First-principles data

Crystal & Space group & Case & Theory & Adsorption energy ΔE_N calculated with HSE06+D4 [eV] \\
\hline
rock-salt TiN & Fm-3m & (100) surface, slab: large & the study of adsorption in HSE06+D4 (starting from r2SCAN's structures) & 1.05 \\
In₂Nb₅(311̄) slab & C2/m & - & the study of adsorption in HSE06+D4 (starting from r2SCAN's structures) & -2.80 \\